| Compound | Space group | Method | Calculated electronic band gap [eV] |
|---|---|---|---|
| YMnIn | C2/m, #12 | PBEsol | 0.00 |